Calculated properties

crystal  space group  case  theory  remark  result  experiment
ordered Ge0.8Si0.2  #12  -  PBE  -  energy of formation 0.0 eV/atom  -
SnMg3  -  (0001) slab, about 13 Å thick  PBE  -  density of states within about 0.2 eV of the Fermi level 0.410 states/eV per atom  -
ordered Mg0.25Zn0.75O(0 1 0) slab  #8  6.6 Å film  PBE  -  electron affinity 4.1 eV  -
Td-WTe2  -  2D slab, 1 layer  r2SCAN+D3(BJ)  -  energy of formation 0.0 eV/atom  -
ordered Ta0.5Nb0.5As0.5P0.5  #8  -  r2SCAN  -  calculated band gap 0.0 eV  -
Ti2Pd3  Cmcm  (001) surface, 4.6 Å film  PBE  doubtful: the cells may differ in a second way, such as a distortion that only some of them made, so their differences needn't come from the stated change  work function 4.1 eV  -
Na6SbPS8  #81  -  PBE  -  volume 23 Å³/atom  -
BN  P-6m2  sheet, 3 layers  HSE06  -  ionization energy 6.6 eV  -
Fe2Co2PtNi  P4/mmm  (110) surface, 4.1 Å film  PBE  -  density of states within about 0.2 eV of the Fermi level 0.752 states/eV per atom; largest spin moment on one atom 2.972 μB  -
CdI2-type PtSe2  -  2D slab, 1 layer  LDA  doubtful: it includes the strain energy of another functional's geometry  energy of formation -0.3 eV/atom  -
K5Ca2P3  I4/mmm  -  MACE-MPA-0+D3(BJ) (machine-learned potential)  -  shear modulus (Hill average) 17.42 GPa; Young's modulus (Hill average) 43.03 GPa; elastic constant C11 51.36 GPa; elastic constant C12 18.44 GPa; elastic constant C13 14.00 GPa; elastic constant C33 48.57 GPa  -
Ag3LiCl4  #12  -  PET-OMat-S+D3(BJ) (machine-learned potential)  -  energy of formation -1.0 eV/atom  -
ordered ZnTe0.25S0.5Se0.25  #6  -  LDA  -  hole mass (harmonic mean over directions) 0.252 m_e; energy of mixing from Zn4S3Se and Zn4Te3Se in the Amm2 structure 40.90 meV/atom  -
ScGaBiAlO6  R3  -  r2SCAN  -  energy of formation -2.5 eV/atom  -
AgCo(11-20) slab  #187  6.6 Å film  LDA  -  surface energy 1.4 J/m2  -
ordered Sb2Se1.5Te1.5  -  2D slab  PBEsol  -  ionization energy 5.0 eV  -
M-type TaLuO4(0 1 0) slab  -  5.4 Å film  PBE  -  mean distance to the nearest neighbour 1.908 Å; distance between the film's outermost nuclei 4.640 Å; shortest distance between two atoms 1.864 Å  -
GaInBP3(11-20) slab  #156  7.5 Å film  HSEsol  -  calculated smallest direct gap 1.688 eV  -
ordered In0.6Ga0.4As0.6Sb0.4  #8  neutral vacant indium site (next to 1 As and 3 Sb), 30-atom cell  HSEsol  -  calculated gap between filled and empty levels 0.000 eV  -
HfSSe  P3m1  Cl substituting for S, 1 in 9  PBE+D3(BJ)  doubtful  net spin moment of the cell 0.143 μB; largest spin moment on one atom 0.010 μB  -
SnHfSSe3  #156  arsenic substitutional on sulfur, 1 in 4  r2SCAN+rVV10  doubtful: the moment doesn't fit the electron count, so bands are partly filled on this k-mesh  net spin moment of the cell 0.889 μB; largest spin moment on one atom 0.166 μB  -
MgTe(10-10) slab  #181  14.2 Å film  HSE06@PBE  -  calculated band gap 2.4 eV  bulk MgTe (zincblende, F-43m): band gap = 3.4 eV (direct, low temperature)
HfWTi2O8  Pm  Ta substituting for Ti (site 1 of 2), 1 in 8  PBEsol  -  substitution energy 1.0 eV  -
Th2S3-type Ti2O3  Pnma  (100) surface, 15.6 Å film  PBEsol  -  work function 5.1 eV  Ti2O3 (R-3c): work function = 3.9 eV (single crystal, (10-12) face, UHV cleaved)